{"compound": "the aqueous cleavage of the Si-N bond of SiF3-N(SiH3)2 (a cluster model of silicon nitride) by H2F3⁻", "system": "3 further explicit waters, etchant at 1 mol/L, associative path", "method": "ωB97M-V/C-PCM//B3LYP-D4", "remark": "this method missed its lab check; ωB97M-V's Si-N barriers are far below those from measured etch rates", "overall free-energy barrier ΔG‡ (25 °C, largest climb from the reactants or any earlier minimum) [kJ mol⁻¹]": 33.9, "log10 of the reaction rate per bond in 1/s from the Eyring equation at 25 °C with 1 M etchant": 6.9}
{"compound": "amorphous In-Ga-Zn oxide (In:Ga:Zn = 5:1:3)", "system": "O atom (neighbours Ga at 1.86 Å (which has 4 O), Zn at 1.98 Å (4 O), In at 2.19 Å (6 O), In at 2.21 Å (5 O); 3.99 Å from the defect) at an O vacancy (charge 0; the missing O was bonded to 3 In and 1 Zn; nearest metals In at 1.7 Å, In at 1.9 Å, Zn at 2.2 Å, In at 2.7 Å and In at 3.5 Å)", "method": "r2SCAN with half a core hole", "remark": "such values missed their lab check; a learned potential made the glass", "chemical shift of the O K absorption edge onset vs. the same atom with the defect absent [eV]": 0.23, "shift of the intensity-weighted mean energy of the O K-edge absorption vs. the same atom with the defect absent [eV]": -0.15}
{"compound": "gaseous Se(SiMe3)2", "method": "PBE0-D3(BJ)", "d(Se-Si), centre to ligand [Å]": 2.290, "central Se atomic charge from intrinsic atomic orbitals [e]": -0.43, "QTAIM charge on the central Se [e]": -1.29}
{"compound": "B-Ta₂O₅", "space_group": "C2/c, #15", "system": "K at an interstitial site", "method": "hybrid DFT (HSE06)", "remark": "a lower state may be missing; a less sure level; may be too deep; the carriers may be the host's own; the host's gap is unsure; this method missed its lab check", "trap level Et − Ev (+1/0) [eV]": 4.58, "trap depth Ec − Et (+1/0) [eV]": 0.18}
{"compound": "reaction MoCl₅(g) + Si₂H₆(g) → Mo(SiH₃)Cl₄(g) + SiH₃Cl(g)", "method": "ωB97M-V on a saddle from the learned potential OrbMol-v2", "remark": "not checked against measurements; DFT didn't confirm this saddle", "electronic energy of the doublet transition state relative to the separated reactants [kJ mol⁻¹]": 57.6}
{"compound": "gas-phase dissociative electron attachment e⁻ + HCOOMe → O2CH + CH3⁻", "system": "parent molecule: methyl formate", "method": "r2SCAN-D4//ωB97X-D3(BJ)", "remark": "not checked against measurements", "Eth (thermochemical, 0 K) [eV]": 3.48}
{"compound": "the reaction cyclo[C(CH2CH3)(SiI)CHCHCHCH]* → (EtCp)* + SiI* on Si-terminated IrSi(011) (axes b < a < c)", "method": "rev-vdW-DF2", "carbon-silicon distance in the activated complex (bond being broken) [Å]": 2.95, "imaginary frequency of the transition state (magnitude, rigid slab) [1/cm]": 53, "net charge on the adsorbate at the saddle point (Bader partitioning) [e]": -0.79, "ZPE correction to Ea,fwd [eV]": -0.05}
{"compound": "aqueous [W(OH)5(H2O)]⁻", "system": "distorted octahedral, triplet", "method": "ωB97M-V/SMD//B3LYP-D4 with no outer waters", "energy of the highest occupied molecular orbital [eV]": -6.471, "LUMO energy (may be a diffuse state) [eV]": 0.752, "solvation energy ΔE_solv in implicit solvent [kJ mol⁻¹]": -354.8, "dipole moment (origin at the center of mass) [D]": 8.77}
{"compound": "gas-phase reaction Al(CH3CH(CH3)O)(CH3)2 + Si(NH2)4 → Al(NHSi(NH2)3)(CH3CH(CH3)O)(CH3) + CH4", "system": "second reactant: a molecular model of an amino group; surface modeled: silicon nitride", "method": "transition-state theory with Eckart tunneling on ωB97M-V//ωB97X-D3(BJ)", "remark": "not checked against measurements", "log10 rate constant (cm3 molecule-1 s-1, 100 °C, high-P limit)": -18.1, "log10 rate constant (cm3 molecule-1 s-1, 200 °C, high-P limit)": -17.9, "log10 rate constant (cm3 molecule-1 s-1, 300 °C, high-P limit)": -17.6, "log10 rate constant (cm3 molecule-1 s-1, 400 °C, high-P limit)": -17.4}
{"compound": "SiO₂ on (110)-oriented Si", "system": "Si atom (bonded to 3 O at 1.62 to 1.64 Å and 1 Si at 2.41 Å; 1.2 Å from the defect's centre; 2.6 Å into the amorphous SiO2 from the interface) at an O vacancy (charge 0; 3.4 Å into the amorphous SiO2 from the interface) in a stack", "method": "PBEsol ΔSCF on HSE06 geometries", "remark": "atoms' shifts narrowly missed their lab check; one small model of the interface; the frozen core made Si's shifts 12% too large in test molecules", "defect-induced shift in the Si 2p binding energy of the same atom [eV]": -0.50, "initial-state part of the defect-induced Si 2p BE shift (same atom, with vs. without the defect) [eV]": -0.10, "contribution of final-state screening to the silicon 2p XPS shift compared with the same atom without the defect [eV]": -0.40}
{"compound": "gaseous In(allyl)", "method": "ωB97M-V//PBE0-D3(BJ)", "electronic ground-state spin multiplicity": 1}
{"compound": "wurtzite AlN", "space_group": "P63mc", "system": "Sb on Al's site, charge +2, no free-carrier scattering, 1e20 defects/cm³, 300 K, relaxation-time approximation", "method": "HSE06 (partly with r2SCAN force constants) + T-matrix and Boltzmann transport", "remark": "the same calculation in r2SCAN missed its lab check on dopants that give free carriers; the defect's scattering is probably a little low", "phonon frequency f_50 at 50% of the accumulated κph [THz]": 5.3, "mean free path below which phonons carry 50% of the heat [nm]": 92}